compound; system; method; remark; total cross section for ionization by electron impact at 10 eV [Å²]; total cross section for ionization by electron impact at 12 eV [Å²]; total cross section for ionization by electron impact at 15 eV [Å²]; total cross section for ionization by electron impact at 20 eV [Å²]; total cross section for ionization by electron impact at 30 eV [Å²]; total cross section for ionization by electron impact at 50 eV [Å²]
gaseous SeBr(NH2); name: amidobromoselenium; binary-encounter-Bethe (BEB) theory on Hartree-Fock orbitals with an ωB97M-V threshold; not checked against measurements; 0.237; 0.839; 2.46; 4.94; 8.04; 10.3
gaseous NiF(dmamp); name: (1-dimethylamino-2-methyl-2-propoxo)fluoronickel; binary-encounter-Bethe (BEB) theory on Hartree-Fock orbitals with an ωB97M-V threshold; "not checked against measurements; its ionization threshold is unsure; Hartree-Fock's electronic state may differ from DFT's"; 0.124; 0.436; 1.52; 5.34; 11.9; 18.5